Simulation summary

Q: What does GGA-PBE give for Tl2ZnSiS4 (space group #12)?
A: The density is 5.528 g/cm^3, the average nearest-neighbor distance is 2.505 angstrom, the lattice parameter a is 17.36 angstrom, the b lattice parameter is 3.543 angstrom, the length of lattice vector c is 6.217 angstrom and the conventional-cell β is 97.98 deg.